The recoil ejection of Ge from the surface of pristine rutile GeO2(110) (Ge sitting 1.48 Å below the top atom, 5-fold coordinated to substrate O, one run after a 15.68 eV kick straight out along the normal, lateral cell area 1.07 nm², 0 K) was studied in r²SCAN molecular dynamics, where its Ge restoring force (t = 8.43 fs) equals 4.82 eV/Å, its Ge restoring force (t = 17.68 fs) equals 2.45 eV/Å, its Ge restoring force (t = 25.95 fs) equals 1.48 eV/Å, its Ge restoring force (t = 36.53 fs) equals 4.12 eV/Å, its Ge restoring force (t = 48.42 fs) equals 4.74 eV/Å and its Ge restoring force (t = 60.22 fs) equals 3.95 eV/Å.